First-principles data

Calculations on the etch reaction ZrF4(s) + 4 H2O(g) → Zr(OH)4(g) + 4 HF(g) of ZrF4 bulk (C2/c) with r²SCAN+rVV10 yield an energy of the overall reaction per atom removed of 4.98 eV.
With HSE06-D3(BJ)//r²SCAN+rVV10, we obtain for the etch reaction GaF3(s) + 3 HBr(g) → GaBr3(g) + 3 HF(g) of GaF3 bulk (R-3c) (remark: only r2SCAN+rVV10 has a lab check's verdict) an energy of the overall reaction per atom removed of 0.72 eV.
Calculations on the etch reaction ZrO2(s) + 4 CH3COOH(g) → Zr(CH3COO)4(g) + 2 H2O(g) of bulk ZrO2 (P21/c) with r²SCAN+rVV10 yield an energy of the overall reaction per atom removed of 0.23 eV.
Calculations on the reaction Al* + 3 F* + 3 NH3(g) → Al vacancy + Al(NH2)3(g) + 3 HF(g) at a top Al atom (originally bonded to 6 F) on α-AlF3(01-12) at its sixfold-coordinated site (1.92 nm² cell) with rev-vdW-DF2//r²SCAN+rVV10 (remark: r2SCAN+rVV10 missed its lab check on which materials etch) yield an energy of the overall reaction per atom removed of 7.77 eV.